Computed values

amorphous multicomponent oxide with In, Ga and Zn cations in a mole ratio of 1:1:2, Zn atom (neighbours O at 2.02, 2.10, 2.15 and 2.27 Å; H at 1.69 Å; nearest metal In at 3.01 Å; 1.69 Å from the defect) at an O vacancy holding two H (charge 0; as two H on metals; the missing O was bonded to 1 In and 3 Zn; nearest metals Zn at 1.8 Å, In at 2.1 Å, Zn at 2.1 Å, Zn at 2.6 Å and Zn at 3.5 Å)
functional: r2SCAN ΔSCF
remark: not checked against measurements; a learned potential made the glass
Zn 2p XPS binding energy shift vs. the mean over Zn atoms in the defect-free film: 0.29 eV

Σ11 (110)/(-7 -7 12)[1-10] asymmetric tilt grain boundary in bcc Mo
functional: PBEsol
remark: the same calculation in r2SCAN missed its lab check
grain boundary energy: 2.077 J m⁻²